Simulation summary

Formula; Symmetry; System; Functional; Remark; Result
hexagonal Ti₃SiC₂; P6₃/mmc; vanadium interstitial migration; DFT-r2SCAN; -; "QTAIM charge of V in the ground-state configuration 0.21 e; local magnetic moment on V in the most stable configuration 1.29 Bohr magnetons; ΔV_rel (ground state) 12.5 Å^3; shortest V-Si distance in the lowest-energy state 2.31 angstrom; shortest V-Ti distance in the lowest-energy state 2.50 angstrom"
cubic cobalt silicide (CoSi₂); Fm-3m; interstitial vanadium; DFT-r2SCAN; -; "partial charge on vanadium from Bader analysis 0.98 e; magnetic moment on the V atom 0 Bohr magnetons; trace of the relaxation volume tensor 8.5 Å^3; minimum V-Si distance 2.44 angstrom; minimum V-Co distance 2.62 angstrom"
V single atom on a free-standing 1H-WSe₂ monolayer with a single O-for-Se substitution in the top Se layer; -; where it lands from below; r2SCAN+rVV10; -; "Bader partial charge of vanadium 0.85 e; Hirshfeld magnetic moment of V 3.40 Bohr magnetons; spin moment of the whole cell (N↑ − N↓) 5 Bohr magnetons; shortest V-Se distance 2.43 angstrom; shortest V-W distance 3.00 angstrom"
β-Si3N4(0001) with 6.0 NH2 and 6.0 NH per nm²; -; "V atom (in C6H14O3V; bonded to 3 O, and to N of the surface) of the adsorbed product of the step N-H* + VO(OiPr)3 → N-VO(OiPr)2* + iPrOH, coverage 0.67 per nm²"; r2SCAN on r2SCAN+rVV10 geometries; "the product may have lower forms; less sure, as electrons probably drifted into a level that the hole pulls down"; "atoms-in-molecules (AIM) charge on V with the core vacancy present and its charge counted 1.81 e; adsorbate's uptake of Bader electrons in response to core ionisation (overstates the charge transfer) 0.57"
one V atom on substrate-free monolayer 1H-WS₂ with a W-centred vacancy including three of its first-shell S atoms (cut from the top face); -; where it lands from above; r2SCAN+rVV10; -; "Bader partial charge of vanadium 1.19 e; Hirshfeld magnetic moment of V 0.37 Bohr magnetons; spin moment of the whole cell (N↑ − N↓) 1 Bohr magnetons; shortest V-S distance 2.26 angstrom; shortest V-W distance 2.96 angstrom"
cubic Mo; Im-3m; brittle cleavage along a (100) sheet of V solutes occupying Mo lattice sites, 2.52 V per nm² or 1 per 4 primitive cells of the plane, neutral cell, cut between atomic planes 1.58 Å apart, with V in the crystal before cleaving; DFT-r2SCAN; r2SCAN probably overstates the clean faces' magnetism; "partial charge on vanadium from Bader analysis 0.69 e; minimum V-Mo distance 2.712 angstrom; dilation normal to the plane of the sheet -0.03 angstrom"